PBE0-D3(BJ)//ωB97X-D3(BJ) gives the gas-phase DEA reaction ZrO2 + e⁻ → ZrO⁻ + O (remark: not checked against measurements) a thermochemical threshold energy at 0 K of 5.26 eV.
PBEsol on HSE06 geometries predicts that an As atom occupying a N lattice site in aluminum nitride (AlN) (charge +3, spin 1/2, about C1 symmetry, nucleus: Al with 3 N at 1.82 to 1.85 Å and 1 As at 2.51 Å, 2.51 Å from the atom with the most spin) (remark: the isotropic part lacks core polarization) has an isotropic ²⁷Al hyperfine coupling a of 5.26 MHz and an axial ²⁷Al hyperfine coupling b (A∥ = a + 2b) of 5.63 MHz.
DFT-r2SCAN predicts that Zn on Ru's site at the I2 stacking fault on (0001) in Ru [P63/mmc] (remark: this method missed its lab check; the reference site may not be converged) has a change in the fault energy per 1% of sites (estimated for a dilute random solution) of -24.7 mJ/m².
DD-PBE0 predicts that interstitial H in amorphous InGaZnO4 (168-atom sample no. 6, Fermi level at the conduction band minimum, against ½H2) (remark: a learned potential made the glass; the activation energy is too high, to judge by measurements) has a lowest formation energy plus long-range migration barrier (charge +1) of 0.75 eV.
r²SCAN+rVV10 predicts that the reaction O-H* + AlMe2(OiPr) → O-AlMe2* + iPrOH (AlMe2(OiPr) = isopropoxodimethylaluminium) on SiOCH model surface of methylated a-SiO2 (2.8 Si-CH3/nm², 1.4 OH/nm²) (lateral cell area: 1.45 nm²) (remark: one patch of a glass that a learned potential made; the slab may have a lower form) has a length of the new Al-O bond in the product of 1.71 Å.
r²SCAN+rVV10 predicts that Al-doped monoclinic Hf0.5Zr0.5O2 (P21/c) with Al on 6.25% of cation sites and charge-compensating vacancies on 1.56% of O sites (lattice-matched to the polar phase's (001) plane under 0% biaxial strain, own minimum-energy orientation, cation disorder from a single Hf15Zr15Al2O63 SQS) has an effective coordination number of Al of 5.2, a mean bond length of Al of 1.926 Å, an effective coordination number of Hf of 6.6, a mean bond length of Hf of 2.122 Å, an effective coordination number of Zr of 6.5 and a mean bond length of Zr of 2.130 Å.
RPBE on r²SCAN+rVV10 geometries predicts that the short-circuited Ti(0001)/Pca2_1-HfO2(001)/Ti(0001) heterostructure (single-domain film of 8 cation planes, atomically sharp contacts to hcp titanium strained to match it, polarization with respect to the cubic fluorite phase) (remark: the same calculation in r2SCAN+rVV10 missed its lab check; includes any change in the interface's bonding) has a change in the electron barrier on polarization switching (pointing away from the electrode minus toward it) of 0.28 eV.
PBE0-D3(BJ)//ωB97X-D3(BJ) gives the gas-phase abstraction Rh(EtCp)(chd) + H → Rh(cyclo[C(CHCH3)CHCHCHCH])(chd) + H2 (chd: 1,3-cyclohexadiene) (remark: the same calculation in ωB97M-V missed its lab check on transition metals' reaction enthalpies) a reaction enthalpy at 298 K of -60.6 kJ/mol.
PBE0-D3(BJ)//ωB97X-D3(BJ) predicts that the gas-phase dissociative ionization e⁻ + ZnMe(OAc) → ZnMe + OAc⁺ (rearranged) + 2 e⁻ (remark: not checked against measurements) has a thermochemical threshold energy at 0 K of 12.19 eV.
TASK gives O vacancy in the vicinity of the a-InGaZn4O7/a-Al2O3 interface (6.4 Å from interface 1 on the amorphous InGaZn4O7 side) (remark: one site in one model; the glass itself may hold the carrier; a lower structure may be missing; the same calculation in HSE06 missed its lab check) a transition level above valence band of amorphous InGaZn4O7 (+2/0) of 1.27 eV.
r²SCAN+rVV10 gives the etch step (*N)2SiF2 + HF(g) → (*N)SiF3 + *NH (HF breaking the Si-N back bond, with a neighbouring group of the surface as the proton's relay; once the site has reacted with 1 HF; the site also has a dative bond to *NH) on amorphous Si3N4 functionalized with NH2 (4.3/nm²) and NH (4.3/nm²) (at the Si that starts bonded to F at 1.64, F at 1.68, N at 1.86, N at 1.96 and N at 1.97 Å, whose 1.86 Å bond breaks, 1.16 nm² cell) (remark: this method missed its lab check on barriers; its edge-sharing tetrahedra may be unusually reactive; one patch of a glass that a learned potential made; one site of one small amorphous model; the surface is metastable, as it has a lower form) an activation barrier (from the adsorbed state) of 1.29 eV and a transition-state energy (relative to the separated reactants) of 0.34 eV.
BEEF-vdW on rev-vdW-DF2 geometries predicts that an ordered monolayer of the phosphonic acid C11H25O4P (R-PO(OH)2 → RPO3H* + ½ H2, R = 11-hydroxyundecyl) on unmodified molybdenum (110) (packing density 4.77 molecules/nm², 1 per supercell) (remark: not checked against measurements) has a reaction energy per molecule (from the uncoated surface and the gas, negative if favourable) of -3.09 eV and a work function of the uncoated surface of 4.79 eV.
ωB97M-V/SMD//B3LYP-D4 predicts that the oxidative attack of aqueous HO2⁻ on the Si–Sn bond of the SiH2(OH)–SnH3 cluster model of SiGeSn (microsolvated by 3 additional H2O, c(etchant) = 1 mol/L, oxidation in multiple steps) (remark: this method missed its lab check) has an electronic energy of the product complex relative to the separated reactants of -516.3 kJ/mol.
DFT-HSE06 predicts that C in an interstitial position in zinc-blende Si0.5Ge0.5 (an ordered alloy, charge -1, spin 1/2, about Cs symmetry, nucleus: Si with 4 Ge at 2.40 to 2.49 Å, 5.86 Å from the atom with the most spin) (remark: the isotropic part lacks core polarization) has an isotropic ²⁹Si hyperfine coupling a of -76.0 MHz and an axial ²⁹Si hyperfine coupling b (A∥ = a + 2b) of -4.67 MHz.
PBE0-D3(BJ) gives gaseous Zr(OH)4 a dipole moment of 0.04 D, a HOMO energy of -8.63 eV, a calculated HOMO-LUMO gap of 8.21 eV, a zero-point energy of 126.1 kJ/mol, a standard entropy at 298 K of 417 J/(mol K) and a harmonic wavenumber of the strongest infrared band of 4016 cm-1.
a collision-limit estimate on PBE0-D3(BJ) gives the gas-phase reaction InF2 → InF + F (remark: not checked against measurements) a log10 of an upper bound on the high-pressure rate constant in s⁻¹ (200 °C) of -12.1, a log10 of an upper bound on the high-pressure rate constant in s⁻¹ (300 °C) of -7.3 and a log10 of an upper bound on the high-pressure rate constant in s⁻¹ (400 °C) of -3.9.
LAK on r²SCAN geometries predicts that an O atom (bonded to 1 Ga and 3 Zn; 3.74 Å from the defect) at interstitial H (charge +1; as a hydroxyl; nearest metals Zn at 2.5 Å, Zn at 2.6 Å, In at 2.7 Å, In at 2.8 Å and Ga at 2.9 Å) in amorphous 1:1:2 indium-gallium-zinc oxide (remark: such values missed their lab check; a learned potential made the glass; includes a lasting rearrangement of the glass) has a quadrupole coupling C_Q of ¹⁷O of -2.53 MHz.
transition-state theory on optB88-vdW//r²SCAN+rVV10 predicts that the reaction O-H* + Hf(NMe2)4 → O-Hf(NMe2)3* + HNMe2 (Hf(NMe2)4 = tetrakis(dimethylamido)hafnium) at a full inhibitor layer of ethanol (bound by EtOH + OH* → C2H5O* + H2O; 5.6 per nm²), less one molecule per cell, on Cu2O(100) with 5.6 bridging OH per nm² (a model of copper's native oxide) (1.43 nm² cell, gas at 10 Pa) (remark: not checked against measurements; with estimated vibrations) has a Arrhenius activation energy of the reaction from the adsorbed state (250 °C) of 1.12 eV, a log10 of the rate constant of the reaction from the adsorbed state in s⁻¹ (250 °C) of -2.0, a log10 of the reverse rate constant in s⁻¹ (250 °C) of 8.4 and a log10 of the reaction probability per collision (250 °C) of -13.9.
PBEsol ΔSCF on r²SCAN+rVV10 geometries predicts that a surface Cu atom (bonded to 9 Cu, and to S of the adsorbate; 0.1 Å above the adsorbate-free surface's top heavy atom) beside intact adsorbed thiophene on bare Cu(111) (coverage 1.14 per nm²) (remark: its lab check passed, but had no case like this) has a core-level Cu 2p3/2 binding energy (from the Fermi level, calibrated to one measured line) of 932.84 eV and a core-level Cu 2p3/2 binding-energy shift (relative to the substrate's own line) of 0.03 eV.
r²SCAN + harmonic transition-state theory predicts that interstitial P (P_i) diffusion in titanium disilicide (TiSi2) [Fddd, No. 70] (along [100], the direction of fastest diffusion (a ≤ b ≤ c), at the energy minimum P displaces one Si atom and sits on its lattice site) (remark: not checked against measurements; a lower, broken-up form of the interstitial isn't counted; one saddle of the network is mostly a move of host atoms, with an assumed prefactor; an unconverged hop may be higher; the path seems to pass a lower site, so the real barrier is higher; most of the impurity would be trapped at vacancies, so a measured diffusivity would be lower) has a log10 of the diffusivity in m²/s (100 °C) of -10.6, a log10 of the diffusivity in m²/s (400 °C) of -9.5, a log10 of the diffusivity in m²/s (800 °C) of -9.1, an activation energy of diffusion (Arrhenius slope at 400 °C) of 0.16 eV and a log10 of the diffusion prefactor D0 in m²/s (400 °C) of -8.3.
r²SCAN ΔSCF on r²SCAN+rVV10 geometries predicts that an O atom (bonded to H and C, and to Ti of the surface) of intact adsorbed tBuCOOH on clean TiN(100) (θ = 0.86 nm⁻²) (remark: not checked against measurements; at best metastable, as a reacted form is lower) has a core-level O 1s binding-energy shift (relative to O bonded to H and C in gaseous tBuCOOH, after adding the adsorbate-free surface's work function) of -3.91 eV, an initial-state part of the O 1s shift (relative to O bonded to H and C in gaseous tBuCOOH, after adding the adsorbate-free surface's work function) of -0.98 eV and a final-state (screening) part of the O 1s shift (relative to O bonded to H and C in gaseous tBuCOOH, after adding the adsorbate-free surface's work function) of -2.93 eV.
rev-vdW-DF2 predicts that an ordered monolayer of the alcohol C8H18O (R-OH → RO* + H*, R = octyl, H* on a surface anion) on bare m-HfO2(-111) surface (packing density 2.29 molecules/nm², 1 per supercell) (remark: this kind of calculation missed its lab check) has a monolayer thickness (from the uncoated surface's top atom to the molecules', not counting H) of 5.1 Å.
DFT-r2SCAN gives an In atom (neighbours O at 2.02, 2.05, 2.12 and 2.18 Å; nearest metal Ga at 3.11 Å; 2.12 Å from the defect) at an O vacancy (charge +1; the missing O was bonded to 3 In and 1 Ga; nearest metals In at 2.1 Å, In at 2.1 Å, Ga at 2.4 Å, In at 2.6 Å and In at 3.6 Å) in amorphous InGaO_x (In/Ga = 3/1) (remark: not checked against measurements; a learned potential made the glass; it may ionize in a larger cell; this method's Ga and In couplings were 30 to 70% too small in two measured radicals; the isotropic part lacks core polarization; this form is never the stable one in HSE06) an isotropic ¹¹⁵In hyperfine coupling of 807 MHz, a principal ¹¹⁵In hyperfine value (smallest in size) of 771 MHz, a principal ¹¹⁵In hyperfine value (middle in size) of 776 MHz and a principal ¹¹⁵In hyperfine value (largest in size) of 873 MHz.
LAK on r²SCAN geometries gives an O atom (bonded to 1 In and 2 Ga at 1.86 to 2.18 Å) in amorphous InGaO_x (In/Ga = 1/1) (no defects, quench #4) (remark: such values missed their lab check; a learned potential made the glass) a quadrupole coupling C_Q of ¹⁷O of 6.14 MHz.
RPBE//rev-vdW-DF2 predicts that Si2H6* dissociation to 2 SiH3* on Rh(111) pre-covered with 4.0 Cl atoms/nm² (simulation cell of 1.01 nm² in the surface plane) (remark: not checked against measurements; it may split as it lands; an adsorbed state may be short-lived) has a reaction energy (each species adsorbed separately) of -2.64 eV.
TASK on r²SCAN+rVV10 geometries gives bulk tetragonal (P4mm) BaTiO3 (at -0.6% biaxial strain in its (001) plane) (remark: not checked against measurements) a calculated band gap of 2.64 eV.
rev-vdW-DF2 gives a bilayer of α-In2Se3-type In2S3 (fourfold side up) on α-In2Se3-type In2S3 (fourfold side down) in AbBcA BcAaB stacking (atomic planes listed from the bottom, A/B/C for anions and a/b/c for cations) (remark: not checked against measurements; sensitive to the choice of valence shells) an interlayer spacing between the facing atomic planes of 2.854 Å.
PBE0-D3(BJ)//ωB97X-D3(BJ) predicts that the gas-phase dissociative ionization e⁻ + CuCp → Cu + Cp⁺ + 2 e⁻ (remark: not checked against measurements) has a thermochemical threshold energy at 0 K of 10.39 eV.
DFT-HSE06 predicts that an Ag atom occupying a Hf lattice site in ordered Hf0.5Zr0.5O2 [Pc, No. 7] (chemically ordered alloy, most stable configuration at every charge state) (remark: the supercell may bias an open shell's anisotropy; not checked against measurements) has a change in formation energy at a hydrostatic volume change of -1.5% (charge -2, Fermi level at the valence band top) of 127 meV, a change in formation energy at a hydrostatic volume change of +1.5% (charge -2, Fermi level at the valence band top) of -124 meV, a change in formation energy at -2% biaxial strain in the (001) plane (charge -2, Fermi level at the valence band top) of 69 meV, a change in formation energy at +2% biaxial strain in the (001) plane (charge -2, Fermi level at the valence band top) of -121 meV, a change in formation energy at -1% strain under uniaxial stress along [100] (charge -2, Fermi level at the valence band top) of -11 meV and a change in formation energy at +1% strain under uniaxial stress along [100] (charge -2, Fermi level at the valence band top) of 5 meV.
transition-state theory on r²SCAN+rVV10 gives the reaction [C2H3O2]* + WF6 → F* + [C2H3O2]WF5* at a full inhibitor layer of acetic acid (bound by AcOH + OH* → C2H3O2* + H2O; 5.4 per nm²), less one molecule per cell, on amorphous Al2O3 surface with an OH density of 7.2 nm⁻² (1.11 nm² surface unit cell, gas-phase pressure of 10 Pa) (remark: not checked against measurements; one patch of a glass that a learned potential made; the product can fall back, so it assumes a further step that takes 1 s; the reference layer relaxed to a lower form; the slab has a lower form; with estimated vibrations) a log10 of the net rate per site in s⁻¹, ignoring competing reactions (250 °C) of -13.2, a log10 of the net rate per site in s⁻¹, ignoring competing reactions (400 °C) of -13.2 and a log10 of the net rate per site in s⁻¹, ignoring competing reactions (550 °C) of -13.2.
rev-vdW-DF2//r²SCAN+rVV10 predicts that the reaction [C4H9S]* + MoO2Cl2 → Cl* + [C4H9S]MoO2Cl at a full inhibitor layer of butanethiol (bound by BuSH + OH* → C4H9S* + H2O; 3.1 per nm²), less one molecule per cell, on amorphous Ta2O5 with 4.7 OH per nm² (1.27 nm² cell) (remark: not checked against measurements; one patch of a glass that a learned potential made; the slab has a lower form) has a transition-state energy (relative to the separated reactants) of -0.48 eV, an activation barrier (from the adsorbed state) of 0.24 eV, a reaction energy (from the separated reactants to the adsorbed products) of -0.93 eV and a reaction energy (from the separated reactants to the separated products) of -0.05 eV.
transition-state theory on r²SCAN+rVV10 gives the reaction Si-H* + BCl3 → Si-BCl2* + HCl on hydrogen-terminated silicon (110) surface with one H atom on each topmost Si (1.25 nm² surface unit cell, gas-phase pressure of 10 Pa) (remark: this method missed its lab check on sticking probabilities; with estimated vibrations) a log10 of the prefactor of the reaction from the adsorbed state in s⁻¹ (250 °C) of 11.5 and a log10 of the rate constant of the reaction from the adsorbed state in s⁻¹ (250 °C) of -6.6.